1. HfN (Fm-3m), free-standing 0.76 nm diameter [100] nanowire, 18 atoms per repeat, as Hf9N9: r2SCAN meta-GGA average change in bond distances from the unrelaxed bulk cut to the optimized geometry -1.5 %, maximum transverse internuclear separation d_max in the wire 6.3 angstrom
2. ZrN (Fm-3m), isolated [100] wire in vacuum, 0.45 nm in diameter,, 6 atoms/cell, cell formula Zr3N3: r2SCAN meta-GGA (remark: magnetic here, unlike the bulk, perhaps spuriously) average change in bond distances from the unrelaxed bulk cut to the optimized geometry -3.9 %, maximum transverse internuclear separation d_max in the wire 3.3 angstrom
3. Pt2Al3 (P-3m1), free-standing 0.65 nm diameter [10-10] nanowire, 15 atoms per repeat, as Al9Pt6: r2SCAN meta-GGA (remark: partly reconstructed from the ideal cut) average change in bond distances from the unrelaxed bulk cut to the optimized geometry 1.2 %, maximum transverse internuclear separation d_max in the wire 5.0 angstrom